According to B2GP-PLYP-D3(BJ)//ωB97X-D3(BJ), ion-pair production in the gas phase (e + AuCl(PH3) → Au(PH3)⁺ + Cl⁻ + e) (remark: not checked against measurements) has a thermochemical reaction threshold ΔE(0 K) of 7.45 eV.
At the ωB97M-V//ωB97X-D3(BJ) level, electron-impact cracking of ScI2(OH) gas to ScI2⁺ + OH + 2e⁻ (remark: not checked against measurements) shows a thermochemical reaction threshold ΔE(0 K) of 12.52 eV.
At the PBE0-D3(BJ)//ωB97X-D3(BJ) level, the gas-phase dissociative ionization e⁻ + WF5(NEtMe) → WF5⁺ + NEtMe + 2 e⁻ (remark: not checked against measurements) shows a thermochemical reaction threshold ΔE(0 K) of 12.04 eV.
According to CCSD(T)//ωB97X-D3(BJ), the gas-phase DEA channel AlCl3(AsH3) + e⁻ → AlCl3⁻ + AsH3 (remark: not checked against measurements) has a thermochemical reaction threshold ΔE(0 K) of -0.72 eV.
According to r²SCAN-D4//ωB97X-D3(BJ), ion-pair production in the gas phase (e + GeHF → GeH⁺ + F⁻ + e) (remark: not checked against measurements) has a thermochemical reaction threshold ΔE(0 K) of 9.98 eV.
According to B2GP-PLYP-D3(BJ)//ωB97X-D3(BJ), gas-phase negative ion formation via e⁻ + BrCN → CN⁻ + Br (parent molecule: cyanogen bromide) (remark: not checked against measurements) has a thermochemical reaction threshold ΔE(0 K) of -0.11 eV.
According to r²SCAN-D4//ωB97X-D3(BJ), dissociative electron attachment to gas-phase TaCl3Br2 yielding Br⁻ and TaCl3Br (remark: not checked against measurements) has a thermochemical reaction threshold ΔE(0 K) of -0.24 eV.
At the PBE0-D3(BJ)//ωB97X-D3(BJ) level, the gas-phase dissociative electron attachment e⁻ + BrNO → NBr + O⁻ (remark: not checked against measurements) shows a thermochemical reaction threshold ΔE(0 K) of 4.02 eV.
At the PBE0-D3(BJ)//ωB97X-D3(BJ) level, the gas-phase dissociative ionization e⁻ + SnHCl3 → SnHCl2⁺ + Cl + 2 e⁻ (remark: not checked against measurements) shows a thermochemical reaction threshold ΔE(0 K) of 11.92 eV.
According to ωB97M-V//ωB97X-D3(BJ), the gas-phase dissociative ionization e⁻ + RuH2 → RuH + H⁺ + 2 e⁻ (remark: not checked against measurements) has a thermochemical reaction threshold ΔE(0 K) of 16.07 eV.
According to PBE0-D3(BJ)//ωB97X-D3(BJ), the gas-phase reaction e + YI → I⁺ + Y + 2e (remark: not checked against measurements; includes a large, rough spin-orbit shift; an atom's spin-orbit lowering may be too small) has a thermochemical reaction threshold ΔE(0 K) of 13.96 eV.
According to B2GP-PLYP-D3(BJ)//ωB97X-D3(BJ), the gas-phase dissociative ionization e⁻ + phenol → C6H5O⁺ (SMILES Oc1[c]cccc1) + H + 2 e⁻ (remark: this method's mean absolute error is over its lab check's limit) has a thermochemical reaction threshold ΔE(0 K) of 13.29 eV.